Computed values

Compound; Symmetry; Case; Theory; Remark; E_form [eV]
AlGa2InO6; R3; neutral gallium vacancy (V_Ga) (site 2 of 2), 40-atom cell, from the pure elements; PET-OMat-S (machine-learned potential); -; 8.75
WNbS2Se2; P-6m2; neutral tungsten-on-niobium antisite defect (W_Nb), 24-atom cell, from the pure elements; DFT-PBE; doubtful: it includes the strain energy of another functional's geometry; 0.58
SiGe; P1; neutral silicon vacancy (V_Si) (site 4 of 5), 30-atom cell, Ge-rich; LAK; doubtful: it includes the strain energy of another functional's geometry; 3.14
AlInZn3O6; R3m; neutral zinc vacancy (V_Zn) (site 2 of 3), 33-atom cell, from the pure elements; DFT-PBEsol; -; 5.78
Ga3Li; R-3m; neutral H interstitial, under -1.6% of biaxial strain in the (111) plane, 36-atom cell, Ga-rich; DFT-PBE; -; 0.79
α-SnSe; -; neutral selenium vacancy (V_Se), 32-atom cell, Se-rich; rVV10; -; 2.08
defect chalcopyrite CdGa2Te4; I-4; neutral Te-on-Ga antisite (site 2 of 2), 35-atom cell, from the pure elements; DFT-PBE; -; 2.34
rock-salt HfC; Fm-3m; neutral Hf interstitial, 32-atom cell, Hf-rich; DFT-PBE; -; 10.31
CuP2; P21/c; neutral interstitial copper (Cu_i), 24-atom cell, P-rich; DFT-PBEsol; doubtful: it includes the strain energy of another functional's geometry; 1.89
AlGaP2; Pm; neutral aluminum-on-phosphorus antisite defect (Al_P) (site 4 of 6), 24-atom cell, from the pure elements; RPBE; doubtful: it includes the strain energy of another functional's geometry; 3.90
Nb6AlGa; Pm-3; neutral Al vacancy, 32-atom cell, from the pure elements; DFT-r2SCAN; -; 4.10
TiNbC2; R-3m; neutral C vacancy, 28-atom cell, from the pure elements; PET-OMAD-S (machine-learned potential); -; 0.57
GaAl3N4; P-43m; neutral Ga vacancy, 32-atom cell, from the pure elements; PET-OMat-S (machine-learned potential); -; 7.35
Al6Cu2Ru; P-3m1; neutral aluminum-on-copper antisite defect (Al_Cu), 36-atom cell, from the pure elements; PET-MAD-S 1.6 (machine-learned potential); -; 0.81
Pb4SSe3; Pmmm; neutral Se-on-Pb antisite (site 3 of 3), 32-atom cell, from the pure elements; DFT-PBEsol; doubtful; 2.37
ZnCd2MgS4; P3m1; neutral sulfur vacancy (V_S) (next to 3 Cd and 1 Zn), 32-atom cell, from the pure elements; DFT-r2SCAN; -; 2.93
TaMoSe3Te; P3m1; neutral Mo interstitial, 24-atom cell, from the pure elements; rev-vdW-DF2; -; 1.25
spinel MgRh2O4; Fd-3m; neutral O vacancy, 28-atom cell, from the pure elements; vdW-DF-C09; doubtful: it includes the strain energy of another functional's geometry; 3.48
CuPt-ordered GaInAs2; R3m; neutral arsenic vacancy (V_As) (next to 3 Ga and 1 In), 28-atom cell, from the pure elements; DFT-PBEsol; -; 2.83
MoRuK2O6; P4/mmm; neutral oxygen vacancy (V_O) (next to 2 Ru), 30-atom cell, from the pure elements; DFT-PBE; -; 2.88
Ti2CN; R-3m; neutral titanium vacancy (V_Ti), 28-atom cell, from the pure elements; DFT-PBEsol; -; 6.22
SnGe4SeTe4; Cm; neutral germanium vacancy (V_Ge) (site 4 of 4), 30-atom cell, from the pure elements; DFT (LDA); doubtful: it includes the strain energy of another functional's geometry; 0.76
SnGeSSe3; P3m1; neutral interstitial sulfur (S_i), 24-atom cell, from the pure elements; PET-MAD-S 1.6+D3(BJ) (machine-learned potential); doubtful: the cell, or its vacuum, may be too small for this result; 0.50
Si3CO8; C2; neutral oxygen vacancy (V_O) (site 2 of 4), 24-atom cell, from the pure elements; DFT-PBEsol; -; 4.59